formula  symmetry  case  theory  remark  result
LuZr<sub>3</sub>Al<sub>8</sub>  P3m1, trigonal  -  PBEsol  -  resistivity at 300 K 33.8 μΩ cm
HfSn2S4Se2  Cm  -  r2SCAN+rVV10+SOC  -  volume 24.1 Å³/atom
Cs<sub>2</sub>KRhCl<sub>6</sub>  Fm-3m, cubic  -  r2SCAN  -  hole mass (harmonic mean over directions) 3.990 m_e
SrGaH<sub>5</sub>  F-43m, cubic  at the lattice parameters of BaGaH<sub>5</sub>  HSE06  -  calculated smallest direct gap 3.858 eV
Ti2N  Pnnm  on the lattice of Zr2N  LDA  -  density of states within about 0.2 eV of the Fermi level 0.665 states/eV per atom
YCuSn  P63mc  on the lattice of ZrCuSn  r2SCAN  -  calculated band gap 0.00 eV
VWRhAg  Pmmm, orthorhombic  -  PBEsol  -  density of states within about 0.2 eV of the Fermi level 0.784 states/eV per atom; mean Fermi velocity 3.760 10⁵ m/s; shear modulus (Hill average) 105.8 GPa; Young's modulus (Hill average) 277.3 GPa; Poisson's ratio (Hill average) 0.311; longitudinal speed of sound in a polycrystal 5.479 km/s
MnRu<sub>4</sub>Ga<sub>3</sub>  R-3m, rhombohedral  -  PBEsol  not the ground state  lowest optical phonon at the zone centre (negative if imaginary) 118.3 cm⁻¹
GeSi4C5  P3m1  -  PBEsol  -  bulk modulus 215 GPa
Zn<sub>2</sub>SnSe<sub>4</sub>  P-42m, tetragonal  -  PBEsol  -  volume 24.7 Å³/atom
ordered Zr<sub>0.5</sub>Ti<sub>1.5</sub>N  Amm2, orthorhombic  -  PBEsol  -  formation energy -1.41 eV/atom
Ca<sub>3</sub>Al  P-6m2, hexagonal  -  MACE-MPA-0 (machine-learned potential)  -  bulk modulus 21 GPa
Y<sub>3</sub>Co<sub>2</sub>Pd  P4/mmm, tetragonal  -  HSE06  -  volume 20.8 Å³/atom
ZnGa₂SeSTe₂  P1  biaxially strained by -3% in the (100) plane  r2SCAN  -  volume 25.7 Å³/atom
Sr2SeF2  I4/mmm  -  PBEsol  -  shear modulus (Hill average) 24.82 GPa; Young's modulus (Hill average) 64.70 GPa; elastic constant C11 115.5 GPa; elastic constant C12 20.21 GPa; elastic constant C13 30.21 GPa
Na<sub>2</sub>CrOCl<sub>5</sub>  Cm, monoclinic  -  HSE06  -  magnetic moment 0.11 μB/atom